crystal; symmetry; case; theory; remark; result
beta-Ga2O3; C2/m; Ti on Ga's site, octahedral Ga site, charge +1, no free-carrier scattering, 1e20 defects/cm³, averaged over directions; r²SCAN + T-matrix and Boltzmann transport; "this method missed its lab check on dopants that give free carriers; the defect's scattering is probably a little low; the change in the bonds probably reaches beyond the atoms calculated"; "κ_lat at 300 K with boundary scattering (L = 20 nm) 5.89 W/(m K); κ_lat at 300 K with boundary scattering (L = 100 nm) 9.69 W/(m K); κ_lat at 300 K with boundary scattering (L = 1000 nm) 14.8 W/(m K)"
4H-SiC; -; Zn substitutional on C, 4H polytype, hexagonal carbon site, q = +1, 3 unpaired spins, without phonon-carrier scattering, orientation-averaged; HSE06 (partly with r²SCAN force constants) + T-matrix and Boltzmann transport; "the same calculation in r2SCAN missed its lab check on dopants that give free carriers; the defect's scattering is probably a little low; leaves out scattering by the defect's spin or reorientation; rough, as it's largely extrapolated to long waves; from a small supercell, whose images affect the defect strongly"; k_L (300 K, defect conc. 1e21 cm⁻³) 63.2 W/(m K)